compound & space group & system & method & remark & electron work function [eV] \\
\hline
ScAu3 & Pmmn & (001) surface, 5.0 Å film & r²SCAN & - & 4.5 \\
(1 0 0) BaAuSn$_3$ surface & I4mm & 7.5 Å film & r²SCAN & - & 3.8 \\
(1 1 0) MnFe$_2$Ni$_3$ surface & Amm2 & 3.7 Å film & r²SCAN & - & 3.9 \\
(1 1 0) NbCoNiAl surface & F$\bar{4}$3m & 10.4 Å film & GGA-PBEsol & - & 4.4 \\
(1 1 0) TaPt$_2$ surface & I4/mmm & 11.9 Å film & HSE03+SOC & - & 5.0 \\
(1 0 0) BaMnPF surface & P4/nmm & 7.9 Å film & GGA-PBEsol & - & 2.9 \\
(0 1 0) Mg$_2$ZrIr$_3$ surface & Cmmm & 20.1 Å film & DFT-LDA & - & 4.7 \\
(0 0 1) TiAu$_2$Zn$_2$ surface & Cmcm & 8.6 Å film & HSEsol & - & 4.5 \\
CaCo$_4$Sn$_6$ & - & (001) surface slab, about 9 Å thick (on the ordered crystal's own axes), with Pb for the outermost Sn & DFT-LDA & - & 4.5 \\
(0 1 0) RbO$_2$F$_2$ surface & C2/m & 6.6 Å film & GGA-PBEsol & doubtful: the cells may differ in a second way, such as a distortion that only some of them made, so their differences needn't come from the stated change & 5.6 \\
(1 1 0) FeCo$_5$ surface & P4/mmm & 3.5 Å film & GGA-PBEsol & - & 4.7 \\
Ti2GaN & R3m & (11-20) surface, 8.9 Å film & HISS & - & 3.2 \\